Simulation summary

Crystal; Space group; Case; Functional; Remark; Energy of formation [eV per atom]
GaNCl; C2/m, no. 12; -; r2SCAN+rVV10; doubtful; -0.50
ScIn2Al2N5; R3m; -; PET-OMAD-S (machine-learned potential); -; -0.84
Pd2CuSn; Fm-3m, no. 225; -; SevenNet-0 (machine-learned potential); -; -0.39
SnC2N2Te2; P-1, no. 2; -; MACE-MPA-0 (machine-learned potential); doubtful: it includes the strain energy of another functional's geometry; 0.34
PbHgSe2; Pmc21, no. 26; -; DFT-PBEsol; -; -0.24
La4WAs2Te; P2/m, no. 10; -; DFT-HSE06; doubtful: the run may have ended in a false, metastable or unconverged electronic or spin state; -0.75
Al4ZrGeSe10; Amm2, no. 38; -; DFT-HSE06; doubtful: it includes the strain energy of another functional's geometry; -0.74
CoIrPt2Cu2; C2/m, no. 12; -; DFT-PBEsol; -; 0.01
Sb3S4; P63/m, no. 176; -; PET-OMAD-S (machine-learned potential); -; -0.11
ScAgHfSe4; Imma, no. 74; -; DFT (LDA); doubtful: it includes the strain energy of another functional's geometry; -1.17
Sc2TiO3; P-3m1, no. 164; -; MACE-MPA-0 (machine-learned potential); -; -2.87
GaBiTe2; R-3m, no. 166; -; WC; doubtful: it includes the strain energy of another functional's geometry; -0.20
Au4Si; I4/m; -; DFT-PBEsol; -; 0.06
Fe9Al2Ga; C2/m; C2/m order; DFT-HSE06; doubtful: it includes the strain energy of another functional's geometry; -0.02
CrRu8; I4/mmm, no. 139; -; PET-OMat-S (machine-learned potential); -; 0.13
C4O6; P21/c; -; rVV10; -; -0.80
MgSb2; Cmce; -; DFT-HSE06; doubtful: it includes the strain energy of another functional's geometry; -0.19
AgAlClBr3; P1, no. 1; -; DFT-HSE06; -; -1.17
Ti3TaCoAl5; P4mm; -; DFT-PBEsol; -; -0.42
HfV2N; P4/nmm, no. 129; -; vdW-DF-cx; -; -1.08
Cr3W2; C2/m, no. 12; -; PET-OMat-S (machine-learned potential); -; 0.09
Sn3Pb3C4Ge2; Pmm2, no. 25; -; DFT-PBEsol; -; 0.95
Ca2LaIr; Cmcm; -; DFT-r2SCAN; -; -0.44
WPt4Ir3; I4/mmm, no. 139; -; DFT-PBEsol; -; -0.06